DFT results

Task: estimate the r2SCAN+U result for monoclinic LiLa2WO6 in #14.
Answer: mean Bader atomic volume of lithium 3.0 Å³, mean Bader atomic volume of lanthanum 17.7 Å³, mean Bader atomic volume of tungsten 9.2 Å³ and mean Bader atomic volume of oxygen 13.2 Å³

Task: estimate the r²SCAN result for monoclinic CoPd8Zn2 in #12.
Answer: mean Bader atomic volume of cobalt 11.3 Å³, mean Bader atomic volume of palladium 15.6 Å³ and mean Bader atomic volume of zinc 11.0 Å³

Q: What does r²SCAN give for Mg3CrAu12 in P4/mmm?
A: The mean Bader atomic volume of magnesium is 5.6 Å³, the mean Bader atomic volume of chromium is 11.5 Å³ and the mean Bader atomic volume of gold is 20.6 Å³.

Q: What does r²SCAN give for monoclinic Sr3CuRhO6 in #15?
A: The mean Bader atomic volume of strontium is 16.0 Å³, the mean Bader atomic volume of copper is 11.5 Å³, the mean Bader atomic volume of rhodium is 10.6 Å³ and the mean Bader atomic volume of oxygen is 13.3 Å³.

Q: What does r²SCAN give for Ba3SrCa2W2O12 in P1?
A: The mean Bader atomic volume of barium is 22.7 Å³, the mean Bader atomic volume of strontium is 17.5 Å³, the mean Bader atomic volume of calcium is 10.9 Å³, the mean Bader atomic volume of tungsten is 8.5 Å³ and the mean Bader atomic volume of oxygen is 14.0 Å³.

Task: estimate the r²SCAN result for tetragonal Fr4KF5 in #87.
Answer: mean Bader atomic volume of francium 39.5 Å³, mean Bader atomic volume of potassium 21.6 Å³ and mean Bader atomic volume of fluorine 18.5 Å³

Q: What does r²SCAN give for cubic Hf2MnFe in #225?
A: The mean Bader atomic volume of hafnium is 15.8 Å³, the mean Bader atomic volume of manganese is 18.2 Å³ and the mean Bader atomic volume of iron is 18.7 Å³.

Task: estimate the r²SCAN result for rhombohedral La3AgZn8 in #160.
Answer: mean Bader atomic volume of lanthanum 22.7 Å³, mean Bader atomic volume of silver 22.8 Å³ and mean Bader atomic volume of zinc 18.4 Å³

Q: What does r²SCAN give for cubic Ca3In2Ge3O12 in #230?
A: The mean Bader atomic volume of calcium is 11.6 Å³, the mean Bader atomic volume of indium is 11.2 Å³, the mean Bader atomic volume of germanium is 8.0 Å³ and the mean Bader atomic volume of oxygen is 14.1 Å³.

Q: What does r²SCAN give for hexagonal BaAg6Al4 in #187?
A: The mean Bader atomic volume of barium is 25.8 Å³, the mean Bader atomic volume of silver is 22.8 Å³ and the mean Bader atomic volume of aluminum is 13.6 Å³.

Q: What does r²SCAN give for monoclinic K3InF6 in #14?
A: The mean Bader atomic volume of potassium is 19.8 Å³, the mean Bader atomic volume of indium is 11.2 Å³ and the mean Bader atomic volume of fluorine is 17.5 Å³.

Task: estimate the r2SCAN+rVV10 result for monoclinic C5H9BCl3CuNO3 in #9.
Answer: mean Bader atomic volume of nitrogen 12.6 Å³, mean Bader atomic volume of hydrogen 3.7 Å³, mean Bader atomic volume of copper 10.9 Å³, mean Bader atomic volume of boron 1.9 Å³, mean Bader atomic volume of carbon 10.7 Å³ and mean Bader atomic volume of oxygen 17.6 Å³

Task: estimate the r²SCAN result for monoclinic HfZr5C4 in #12.
Answer: mean Bader atomic volume of hafnium 11.5 Å³, mean Bader atomic volume of zirconium 16.8 Å³ and mean Bader atomic volume of carbon 14.9 Å³

Q: What does r²SCAN give for triclinic Ba4Pt3O9 in #1?
A: The mean Bader atomic volume of barium is 23.3 Å³, the mean Bader atomic volume of platinum is 15.0 Å³ and the mean Bader atomic volume of oxygen is 13.0 Å³.

Task: estimate the r2SCAN+rVV10 result for orthorhombic Fr2S2 in #71.
Answer: mean Bader atomic volume of francium 44.5 Å³ and mean Bader atomic volume of sulfur 35.2 Å³

Task: estimate the r²SCAN result for chalcopyrite GaAlN2.
Answer: mean Bader atomic volume of gallium 9.2 Å³, mean Bader atomic volume of aluminum 3.8 Å³ and mean Bader atomic volume of nitrogen 15.3 Å³

Task: estimate the r²SCAN result for tetragonal MoNi12Ge3 in #123.
Answer: mean Bader atomic volume of molybdenum 12.6 Å³, mean Bader atomic volume of nickel 10.7 Å³ and mean Bader atomic volume of germanium 12.5 Å³

Q: What does r²SCAN give for Li2PbTa2O7 in I4/mmm?
A: The mean Bader atomic volume of lithium is 3.2 Å³, the mean Bader atomic volume of lead is 18.7 Å³, the mean Bader atomic volume of tantalum is 8.9 Å³ and the mean Bader atomic volume of oxygen is 14.2 Å³.

Task: estimate the r²SCAN result for rhombohedral Cr4Se3S3 in #146.
Answer: mean Bader atomic volume of chromium 10.0 Å³, mean Bader atomic volume of selenium 25.6 Å³ and mean Bader atomic volume of sulfur 23.3 Å³

Task: estimate the r2SCAN+rVV10 result for monoclinic C16H14CdN4O2Se2 in #14.
Answer: mean Bader atomic volume of cadmium 16.0 Å³, mean Bader atomic volume of carbon 10.3 Å³, mean Bader atomic volume of oxygen 19.5 Å³, mean Bader atomic volume of nitrogen 17.1 Å³, mean Bader atomic volume of hydrogen 6.2 Å³ and mean Bader atomic volume of selenium 34.2 Å³

Q: What does r2SCAN+rVV10 give for C2H12Br4HgN6 in C2/c?
A: The mean Bader atomic volume of mercury is 26.7 Å³, the mean Bader atomic volume of carbon is 4.3 Å³, the mean Bader atomic volume of nitrogen is 16.2 Å³, the mean Bader atomic volume of hydrogen is 3.3 Å³ and the mean Bader atomic volume of bromine is 39.7 Å³.

Task: estimate the r²SCAN result for orthorhombic RbSr2SbO5 in #71.
Answer: mean Bader atomic volume of rubidium 24.4 Å³, mean Bader atomic volume of strontium 17.1 Å³, mean Bader atomic volume of antimony 9.0 Å³ and mean Bader atomic volume of oxygen 15.4 Å³

Q: What does r²SCAN give for monoclinic Sr2PH in #14?
A: The mean Bader atomic volume of strontium is 20.6 Å³, the mean Bader atomic volume of phosphorus is 43.1 Å³ and the mean Bader atomic volume of hydrogen is 15.1 Å³.

Task: estimate the r²SCAN result for triclinic TlGaSi3O8 in #2.
Answer: mean Bader atomic volume of thallium 31.5 Å³, mean Bader atomic volume of gallium 8.6 Å³, mean Bader atomic volume of silicon 2.8 Å³ and mean Bader atomic volume of oxygen 17.7 Å³

Task: estimate the r²SCAN result for tetragonal SrNiGaGe2 in #119.
Answer: mean Bader atomic volume of strontium 18.0 Å³, mean Bader atomic volume of nickel 16.0 Å³, mean Bader atomic volume of gallium 16.4 Å³ and mean Bader atomic volume of germanium 21.9 Å³

Task: estimate the r2SCAN+U result for Tl2Mn3F8 in C2/m.
Answer: mean Bader atomic volume of thallium 32.8 Å³, mean Bader atomic volume of manganese 10.3 Å³ and mean Bader atomic volume of fluorine 16.1 Å³

Q: What does r2SCAN+U give for triclinic Cs2UI4Br2 in #2?
A: The mean Bader atomic volume of cesium is 42.5 Å³, the mean Bader atomic volume of uranium is 21.2 Å³, the mean Bader atomic volume of iodine is 54.0 Å³ and the mean Bader atomic volume of bromine is 42.6 Å³.

Q: What does r2SCAN+U give for VO in Pmmn?
A: The mean Bader atomic volume of vanadium is 9.3 Å³ and the mean Bader atomic volume of oxygen is 10.7 Å³.

Q: What does r2SCAN+U give for YMn2PaO8 in C2?
A: The mean Bader atomic volume of yttrium is 11.9 Å³, the mean Bader atomic volume of manganese is 6.9 Å³, the mean Bader atomic volume of protactinium is 15.1 Å³ and the mean Bader atomic volume of oxygen is 11.9 Å³.

Task: estimate the r²SCAN result for tetragonal SrCuGa2Al in #119.
Answer: mean Bader atomic volume of strontium 18.6 Å³, mean Bader atomic volume of copper 18.1 Å³, mean Bader atomic volume of gallium 24.9 Å³ and mean Bader atomic volume of aluminum 12.1 Å³

Q: What does r²SCAN give for orthorhombic LaAgGaAl2 in #44?
A: The mean Bader atomic volume of lanthanum is 23.3 Å³, the mean Bader atomic volume of silver is 24.2 Å³, the mean Bader atomic volume of gallium is 24.9 Å³ and the mean Bader atomic volume of aluminum is 15.7 Å³.

Q: What does r²SCAN give for trigonal CaBiTaO6 in #163?
A: The mean Bader atomic volume of calcium is 12.7 Å³, the mean Bader atomic volume of bismuth is 12.7 Å³, the mean Bader atomic volume of tantalum is 9.1 Å³ and the mean Bader atomic volume of oxygen is 15.4 Å³.